formula	symmetry	functional	remark	result
Ca4Ga3Si5	P-6m2	r2SCAN	-	ρ 3.34 g/cc; decomposition energy ΔEd (compound minus competing phases) 24 meV/atom; D(EF) 0.35 per eV per atom
Y3NiC4	Immm	r2SCAN, from the optical spectrum	-	Drude plasma frequency 2.97 eV
Cd5Zr2Se4Cl10	P2	r2SCAN+rVV10	or more	electron effective mass in the heaviest direction 50 mₑ; hole effective mass in the heaviest direction 50 mₑ
ThNI	R-3m	r2SCAN+rVV10	or more	hole effective mass in the heaviest direction 50 mₑ
Zr2ZnGa3Al2	I4mm	r2SCAN	-	ρ 6.24 g/cc; decomposition energy ΔEd (compound minus competing phases) 18 meV/atom; E_coh per atom 4.09 eV/atom; D(EF) 0.21 per eV per atom
AgHg2Te2I	Cmc21	r2SCAN	-	E_f -0.2 eV/atom
TiFeCoAl	P4/nmm	r2SCAN	the magnetic order is undecided	maximum atomic magnetic moment μ_max 0.13 μ_B; saturation magnetization 0.00 T; magnitude of the spin polarisation of the Fermi-level density of states 52 %; magnetic energy difference ΔE = E_other − EFM (lowest-energy other order) 0.0 meV per magnetic atom
GeBrCl	Pm	optB86b-vdW	-	mean atomic volume 28 Å^3/atom